Simulation summary

With DFT-r2SCAN, we obtain for LaIn5Al [P4/mmm] an ε1 at 633 nm of -15 and an imaginary permittivity ε″ at 633 nm of 17. Calculations on CuAu5Si [P4/mmm] with DFT-r2SCAN yield an ε1 at 633 nm of -17 and an imaginary permittivity ε″ at 633 nm of 11. With r2SCAN+rVV10, we obtain for Sn3Se3S [Cmcm, no. 63] an ε1 at 633 nm of 12 and an imaginary permittivity ε″ at 633 nm of 12. With DFT-r2SCAN, we obtain for silver gold telluride (AgAuTe) [F-43m, no. 216] an ε1 at 633 nm of 9.4 and an imaginary permittivity ε″ at 633 nm of 8.1. Calculations on MgHfPdCu [F-43m] with DFT-r2SCAN yield an ε1 at 633 nm of -3.9 and an imaginary permittivity ε″ at 633 nm of 6.8. Calculations on the Y-Pd-Pt compound Y2PdPt2 [P4/mbm, no. 127] with DFT-r2SCAN yield an ε1 at 633 nm of 1.6 and an imaginary permittivity ε″ at 633 nm of 16. Calculations on the Ir-Au-Zn compound IrAuZn2 [I4/mmm, no. 139] with DFT-r2SCAN yield an ε1 at 633 nm of -5.6 and an imaginary permittivity ε″ at 633 nm of 17. Calculations on the Mg-Rh-Pd-Ga compound Mg3RhPd2Ga3 [P-62m, no. 189] with DFT-r2SCAN yield an ε1 at 633 nm of -9.0 and an imaginary permittivity ε″ at 633 nm of 12. With DFT-r2SCAN, we obtain for the La-Ir-Pt-Zn compound La3IrPt2Zn3 [P-62m, no. 189] an ε1 at 633 nm of -6.6 and an imaginary permittivity ε″ at 633 nm of 12. With DFT-r2SCAN, we obtain for RhPdSn [P63/mmc] an ε1 at 633 nm of -1.8 and an imaginary permittivity ε″ at 633 nm of 15. Calculations on the Y-Ag-Ga-Al compound Y4Ag2GaAl [R-3m, no. 166] with DFT-r2SCAN yield an ε1 at 633 nm of -1.2 and an imaginary permittivity ε″ at 633 nm of 16. Calculations on SrCaAg2 [P4/mmm] with DFT-r2SCAN yield an ε1 at 633 nm of -2.2 and an imaginary permittivity ε″ at 633 nm of 9.5. With DFT-r2SCAN, we obtain for the Sc-Zr-Ni compound ScZr2Ni3 [P4/mmm, no. 123] an ε1 at 633 nm of 0.32 and an imaginary permittivity ε″ at 633 nm of 12. Calculations on lanthanum bismuth selenide (La6BiSe5) [C2/m, no. 12] with r2SCAN+rVV10 yield an ε1 at 633 nm of 2.2 and an imaginary permittivity ε″ at 633 nm of 2.6. With DFT-r2SCAN, we obtain for the Ba-Pd-Zn-Ga compound Ba2Pd4Zn3Ga [P-4m2, no. 115] an ε1 at 633 nm of -8.7 and an imaginary permittivity ε″ at 633 nm of 14. Calculations on the Zr-Rh-Pd-Au compound ZrRhPdAu [Pmmm, no. 47] with DFT-r2SCAN yield an ε1 at 633 nm of 30 and an imaginary permittivity ε″ at 633 nm of 41. With DFT-r2SCAN, we obtain for the Mg-Ni-Ag compound MgNi4Ag [F-43m, no. 216] an ε1 at 633 nm of -9.3 and an imaginary permittivity ε″ at 633 nm of 18. Calculations on the Th-Os-In-Pb compound Th2OsInPb [P21/m, no. 11] with DFT-r2SCAN yield an ε1 at 633 nm of -4.0 and an imaginary permittivity ε″ at 633 nm of 21. With DFT-r2SCAN, we obtain for vanadium cobalt boride (VCoB2) [Pnma, no. 62] an ε1 at 633 nm of -0.74 and an imaginary permittivity ε″ at 633 nm of 22. With DFT-r2SCAN, we obtain for Y5Sn4 [P63/mcm] an ε1 at 633 nm of 1.8 and an imaginary permittivity ε″ at 633 nm of 20. With DFT-r2SCAN, we obtain for iridium platinum boride (Ir2PtB2) [I4/mmm, no. 139] an ε1 at 633 nm of -6.3 and an imaginary permittivity ε″ at 633 nm of 22. With DFT-r2SCAN, we obtain for the La-Mg-Ru compound La6MgRu2 [C2/m, no. 12] an ε1 at 633 nm of 0.04 and an imaginary permittivity ε″ at 633 nm of 23. With DFT-r2SCAN, we obtain for LaMg4Ag [P-62m] an ε1 at 633 nm of -12 and an imaginary permittivity ε″ at 633 nm of 17. With DFT-r2SCAN, we obtain for the Eu-Ni-In compound EuNi5In [R-3m, no. 166] an ε1 at 633 nm of -8.2 and an imaginary permittivity ε″ at 633 nm of 21. With DFT-r2SCAN, we obtain for LaNi2GaGe [P4/nmm] an ε1 at 633 nm of -4.6 and an imaginary permittivity ε″ at 633 nm of 14. Calculations on the Rh-Pd-Bi compound RhPd2Bi [P4/mmm, no. 123] with DFT-r2SCAN yield an ε1 at 633 nm of 3.6 and an imaginary permittivity ε″ at 633 nm of 34. Calculations on the Sr-Pt-Al compound Sr2Pt7Al12 [P-6, no. 174] with DFT-r2SCAN yield an ε1 at 633 nm of -2.4 and an imaginary permittivity ε″ at 633 nm of 18. Calculations on the Sr-Ag-In-Al compound Sr2Ag4In3Al [P-4m2, no. 115] with DFT-r2SCAN yield an ε1 at 633 nm of -15 and an imaginary permittivity ε″ at 633 nm of 10. Calculations on the Ca-Pt-Cd compound CaPtCd [Pnma, no. 62] with DFT-r2SCAN yield an ε1 at 633 nm of -4.4 and an imaginary permittivity ε″ at 633 nm of 16. With DFT-r2SCAN, we obtain for ZrNi4B4 [P42/nmc] an ε1 at 633 nm of -0.78 and an imaginary permittivity ε″ at 633 nm of 24. Calculations on magnesium cobalt germanide (MgCo4Ge6) [I-42m, no. 121] with DFT-r2SCAN yield an ε1 at 633 nm of 14 and an imaginary permittivity ε″ at 633 nm of 16. With DFT-r2SCAN, we obtain for nickel bismuth antimonide (NiBiSb) [Pmn21, no. 31] an ε1 at 633 nm of -5.9 and an imaginary permittivity ε″ at 633 nm of 31.